First-principles data

[PBE] Mg3Zn3SSe5 [Cm], (010) surface, 6.2 Å film: mean nearest-neighbor separation = 2.441 angstrom, extent of the slab's atomic coordinates along the surface normal = 4.465 angstrom, closest atom–atom distance = 2.365 angstrom
[PBEsol] Hf5TiC6 [C2/m], (100) surface, 14.5 Å film: mean nearest-neighbor separation = 2.223 angstrom, extent of the slab's atomic coordinates along the surface normal = 12.88 angstrom, closest atom–atom distance = 2.149 angstrom
[PBE] (11-20) ordered AlP0.5As0.5 surface [R3m, #160], 7.9 Å slab: mean nearest-neighbor separation = 2.380 angstrom, extent of the slab's atomic coordinates along the surface normal = 6.623 angstrom, closest atom–atom distance = 2.341 angstrom
[PBEsol] (110) FeCoB surface [Fmmm, #69], 5.3 Å slab: mean nearest-neighbor separation = 2.031 angstrom, extent of the slab's atomic coordinates along the surface normal = 4.650 angstrom, closest atom–atom distance = 1.966 angstrom